VPd2Au in P4/mmm
functional: MS1
volume: 15 Å³ per atom